DFT results

| Formula | Method | Remark | Result |
|---|---|---|---|
| Fm-3m Pt(111) on P42/mcm AgTaF6(102) | r2SCAN+rVV10 | this method failed a lab check: work of separation | ideal work of separation 0.76 J/m² |
| cubic TiN (100) deposited on cubic Ge (100) | r2SCAN+rVV10 | - | minimum distance across the interface d$_{min}$ 2.65 Å; dipole-induced potential shift at the interface -1.88 eV |
| amorphous Ti0.9Mg0.1O1.9 on 4H-SiC | dielectric-dependent PBE0 | a learned potential made the glass | theoretical band-gap energy of the gate insulator 4.649 eV |
| monoclinic V$_{2}$O$_{5}$ (001) deposited on rhombohedral Ge$_{4}$As$_{2}$Te$_{7}$ (0001) | r2SCAN+rVV10 | - | ideal work of separation 0.41 J/m²; minimum distance across the interface d$_{min}$ 2.90 Å; dipole-induced potential shift at the interface 2.65 eV |